Simulation summary

InSrP in P4/nmm | PET-OMat-S (machine-learned potential) | elastic constant C44: 17.77 GPa | Poisson's ratio (Hill average): 0.238 | longitudinal speed of sound in a polycrystal: 3.837 km/s | transverse speed of sound in a polycrystal: 2.250 km/s | elastic Debye temperature: 240.1 K
In₃Y₃Se₅S in Cm | LDA (remark: doubtful: it includes the strain energy of another functional's geometry) | formation energy: -1.3 eV per atom
TiNb5W2Co4 in I4/mmm | r2SCAN+rVV10 | density of states within about 0.4 eV of the Fermi level: 0.684 states/eV per atom | spin polarisation near the Fermi level: 41.90 % | largest spin moment on one atom: 1.613 μB
Sc6Ru5Co in Immm, (001) surface, 20.0 Å film | MACE-MPA-0 (machine-learned potential) | surface energy: 1.8 J/m²
Ir₆Mo₂TiHf₇ in C2 | r2SCAN | density: 16.08 g/cm³ | mean distance to the nearest neighbour: 2.780 Å | lattice constant a: 6.550 Å | lattice constant b: 12.78 Å | lattice constant c: 6.519 Å | β of the conventional cell: 90.16 °
SnCu₄Be₂GeS₈ in C2 | r2SCAN | mean distance from Ge to its 4 nearest neighbours: 2.267 Å | mean distance from Sn to its 4 nearest neighbours: 2.411 Å
C14 Laves phase Co₂Ta, hafnium on the cobalt site (site 1 of 2), 1 in 24 | PET-OMat-S (machine-learned potential) | substitution energy: 0.6 eV
β-osmium tetraphosphide(001) surface in P1̄, 11.7 Å film | optB88-vdW | ionization energy: 5.2 eV
AgSr₄ in Fdd2 | PET-OMat-S (machine-learned potential) | formation energy: -0.1 eV per atom
TaNO in I4₁md | HSE06 | calculated band gap: 2.6 eV; vs experiment: TaNO (phase not stated): band gap 2.4 eV (n-type)
IrSbTe(001) surface in P2₁3, 9.6 Å film | r2SCAN | electron affinity: 4.6 eV
NiPd₂CoFe₂Mn₂ in Fmmm | BEEF-vdW | density of states within about 0.4 eV of the Fermi level: 1.049 states/eV per atom | spin polarisation near the Fermi level: -43.45 % | largest spin moment on one atom: 3.399 μB
Ir₃Hf₂Y₂(101̄1) surface in R3̄m, 7.8 Å film | PBEsol | density of states within about 0.2 eV of the Fermi level: 0.798 states/eV per atom
AlGa₄AsSb₄ in R3m, lead on the aluminum site, 1 in 4 | BEEF-vdW (remark: doubtful: it includes the strain energy of another functional's geometry) | substitution energy: 1.2 eV
VZrSb in I4/mmm | PET-OMAD-S (machine-learned potential) | formation energy: -0.5 eV per atom
Al₂PSb in Pmn2₁ | r2SCAN | density: 3.488 g/cm³ | mean distance to the nearest neighbour: 2.447 Å | lattice constant a: 4.099 Å | lattice constant b: 7.139 Å | lattice constant c: 6.726 Å | mean distance from Al to its 4 nearest neighbours: 2.527 Å
aluminium tetraoxycarbide in Cmc2₁, niobium on the aluminum site (site 3 of 3), 6.25% Nb | r2SCAN (remark: doubtful: differences from other cells or methods may come from unequal k-meshes, smearings or other settings) | largest spin moment on one atom: 0.856 μB
Ge₂HfTiO₆(112̄0) surface in R3m, 5.6 Å film | HISS | calculated band gap: 4.3 eV
L12 Cu₃Pt, rhodium on the platinum site, 1 in 8 | r2SCAN+SOC | substitution energy: 0.8 eV
Au12CuIn3 in Amm2, neutral Au vacancy (site 5 of 7), 32-atom cell, from the pure elements | r2SCAN | formation energy: 0.1 eV
Mo₃W₂S₉Se in Cm | rVV10 | hole mass (harmonic mean over directions): 0.744 m_e | shear modulus (Hill average): 36.11 GPa | Young's modulus (Hill average): 89.48 GPa | Poisson's ratio (Hill average): 0.239
VLiF₄(100) surface in Cmmm, 9.6 Å film | PBEsol+SOC | surface energy: 1.7 J/m²
CrNbN in P4/nmm, copper on the chromium site, 1 in 8 | r2SCAN | substitution energy: 1.5 eV
Hf4NiAl in I422, Ga substituting for Al, 1 in 4 | SG4 | density of states within about 0.4 eV of the Fermi level: 1.106 states/eV per atom